Simulation summary

When an O-vacancy–H complex near the interface of HfO2 on SiO2 on Si(001) (model 2) (0.0 Å into the Si from interface 1, the upper (001) face of Si against SiO2) is calculated with HISS (remark: one site in one model; a metastable level in HSE06; the same calculation in HSE06 missed its lab check), the ε(+1/0) − E_VBM, Si is 1.05 eV and the ε(0/-1) − E_VBM, Si is 1.20 eV.